Computed values

crystal; space group; system; theory; remark; result
TiSi2; Cmcm; C trapped at a vacancy of Si, the lowest of the inequivalent Si sites, C next to 2 Si and 2 Ti, including the vacancy's formation, C taken from diamond, removed Si referred to the pure element; RPBE on rescaled r²SCAN geometries; not checked against measurements; energy of solution ΔE_sol (ZPE not included) 1.98 eV
orthorhombic RhSi; #62; substitutional Zr impurity at the Si site (ZrSi); RPBE on r²SCAN geometries; not checked against measurements; solution energy of Zr relative to bulk Zr and bulk Si 1.40 eV
Ni2Al3; P-3m1; Sb on Al's site, the lowest of the inequivalent sites; optB86b-vdW on r²SCAN geometries; not checked against measurements; solution energy of Sb relative to bulk Sb and bulk Al 0.91 eV
cubic RhAl; #221; substitutional Co impurity at the Al site (CoAl); optB86b-vdW on r²SCAN geometries; not checked against measurements; solution energy of Co relative to bulk Co and bulk Al 2.21 eV
hexagonal Ti₂AlN; #194; interstitial Ge atom (Geᵢ); optB86b-vdW on r²SCAN geometries; not checked against measurements; Ge defect formation energy (reference: elemental bulk Ge) 1.71 eV
ZnSnO₃ glass; -; one H2 molecule, at one cell's lowest site, centred 2.32 Å from the nearest atom of the undisturbed glass, closest contact H to O 2.23 Å; PBE0-D3(BJ) on r²SCAN+rVV10 geometries; "not checked against measurements; a learned potential made the glass; for the intact gas, which may also react with the glass"; solution energy E_sol (gas-phase reference, negative = bound) 0.23 eV
amorphous La2Si2O7; -; one H2O molecule, at one cell's lowest site, centred 1.77 Å from the nearest atom of the undisturbed glass, closest contact H to O 1.46 Å; PBE0-D3(BJ) on r²SCAN+rVV10 geometries; "not checked against measurements; a learned potential made the glass; bonds of the glass change; for the intact gas, which may also react with the glass; the energy may include a settling of the glass; a lower site may be missing"; solution energy E_sol (gas-phase reference, negative = bound) -0.99 eV
WN; Pm-3m; Pd on N's site; r2SCAN meta-GGA; not checked against measurements; solution energy of Pd relative to bulk Pd and N₂ 4.09 eV
trigonal Ta₂N; #162; interstitial Ir atom (Irᵢ); PBEsol on r²SCAN geometries; "not checked against measurements; a lower, disordered structure isn't counted"; Ir defect formation energy (reference: elemental bulk Ir) 6.68 eV
AuAl2; Fm-3m; Fe on Al's site, rich limits set by the pure elements or spontaneous vacancies, ignoring other compounds; PBEsol on r²SCAN geometries; not checked against measurements; "solution energy of Fe under Au-rich conditions, relative to bulk Fe 1.12 eV; solution energy of Fe under Al-rich conditions, relative to bulk Fe 1.80 eV"
WO₃ glass; -; one N2 molecule, at one cell's lowest site, centred 3.02 Å from the nearest atom of the undisturbed glass, closest contact N to W 2.62 Å; rev-vdW-DF2 on r²SCAN+rVV10 geometries; "not checked against measurements; a learned potential made the glass; its cells are open ones, with large voids"; solution energy E_sol (gas-phase reference, negative = bound) -0.33 eV
cubic ZrC; #225; interstitial Mn atom (Mnᵢ); PBEsol on r²SCAN geometries; not checked against measurements; Mn defect formation energy (reference: elemental bulk Mn) 5.80 eV
cubic PtAl₂; #225; substitutional Zr impurity at the Pt site (ZrPt), rich limits set by the pure elements or spontaneous vacancies, ignoring other compounds; RPBE on r²SCAN geometries; not checked against measurements; "solution energy of Zr under Pt-rich conditions, relative to bulk Zr 4.21 eV; solution energy of Zr under Al-rich conditions, relative to bulk Zr 1.57 eV"
an extra Zn atom in amorphous Zn2SiO4; -; charge 0, mean over cells' lowest sites; PBEsol on r²SCAN geometries; "not checked against measurements; a learned potential made the glass; charge or spin leaves the guest in some cells"; "E_sol vs. bulk Zn 0.33 eV; solution energy with a gas-phase Zn atom as reference -1.25 eV"
Nb dissolved interstitially in amorphous silicon nitride SiN:H with 20% H; -; charge +4, Fermi level at mid-gap, mean over cells' lowest sites; r²SCAN+rVV10 on r²SCAN geometries; "not checked against measurements; the glass is a bond-switching model; the guest binds to a flaw of the glass in some cells"; "E_sol vs. bulk Nb 6.22 eV; solution energy with a gas-phase Nb atom as reference -0.54 eV"
hexagonal HfB₂; #191; substitutional Cr impurity at the Hf site (CrHf), rich limits set by the pure elements or spontaneous vacancies, ignoring other compounds; optB86b-vdW on r²SCAN geometries; "not checked against measurements; may not be converged with the cell's size"; "solution energy of Cr under Hf-rich conditions, relative to bulk Cr 3.30 eV; solution energy of Cr under B-rich conditions, relative to bulk Cr 0.18 eV"
hexagonal ZrB₂; #191; interstitial Zn atom (Znᵢ); r2SCAN meta-GGA; "not checked against measurements; may not be converged with the cell's size; it pushes an atom of B off its site"; Zn defect formation energy (reference: elemental bulk Zn) 7.45 eV
Zn_i in amorphous SnO₂; -; charge +2, Fermi level at mid-gap, mean over cells' lowest sites; HSE06 on r²SCAN geometries; "not checked against measurements; a learned potential made the glass"; solution energy with a gas-phase Zn atom as reference -5.56 eV
additional Pb atom in organosilicate glass (SiCOH) with a 25% fraction of CH₂ bridging groups; -; charge +2, Fermi level at mid-gap, mean over cells' lowest sites; DD-PBE0 on r²SCAN geometries; "not checked against measurements; the glass is a bond-switching model"; solution energy with a gas-phase Pb atom as reference 0.33 eV
amorphous Hf2Si2O5N2; -; one N2 molecule, at one cell's lowest site, centred 2.42 Å from the nearest atom of the undisturbed glass, closest contact N to O 2.57 Å; PBE0-D3(BJ) on r²SCAN+rVV10 geometries; "not checked against measurements; a learned potential made the glass"; solution energy E_sol (gas-phase reference, negative = bound) 0.30 eV
orthorhombic Mo₂C; #60; N at a vacancy trap on the Mo sublattice, N next to 5 Mo, host C displaced off the lattice sites, including the vacancy's formation, N taken from NH3 with release of H2, removed Mo referred to the pure element; RPBE on rescaled r²SCAN geometries; not checked against measurements; "energy of solution ΔE_sol (ZPE not included) 3.34 eV; energy of solution corrected for zero-point vibrations using r2SCAN frequencies 2.93 eV"
Nb4N3; I4/mmm; La on Nb's site, the lowest of the inequivalent sites, rich limits set by the pure elements or spontaneous vacancies, ignoring other compounds; r2SCAN meta-GGA; not checked against measurements; "solution energy of La under Nb-rich conditions, relative to bulk La 1.66 eV; solution energy of La under N-rich conditions, relative to bulk La 0.03 eV"
an extra Zr atom in amorphous Ru80P20; -; relaxed from the largest voids, mean over sites; RPBE on r²SCAN geometries; "not checked against measurements; a learned potential made the glass"; E_sol vs. bulk Zr -0.94 eV
hexagonal VN; #187; substitutional Fe impurity at the N site (Fe_N); RPBE on r²SCAN geometries; not checked against measurements; solution energy of Fe relative to bulk Fe and N₂ 7.07 eV